A surface Zn atom (bonded to 4 O, and to O of the adsorbate; 1.1 Å below the adsorbate-free surface's top heavy atom; one of 4 alike) beside reacted HCOOH (split into OH (on Zn) and CHO (on O and Zn)) on hydroxyl-terminated wurtzite ZnO(0001) with bridging OH at a surface density of 5.6 nm⁻² (surface concentration Γ = 0.92 nm⁻²) was studied in r2SCAN on r2SCAN+rVV10 geometries (remark: the slab has an unscreened polarization field; other products may be lower), where its Bader charge of Zn (ground state) equals 1.33 e, its Bader charge of Zn (with the core hole, counting its charge) equals 1.91 e and its range of the initial-state Zn 2p3/2 shifts over the like atoms (highest less lowest) equals 0.15 eV.